Simulation summary

r2SCAN+U predicts that monoclinic ScNiCaO₄ (Pc) has a cell volume per atom of 11.4 Å³/atom.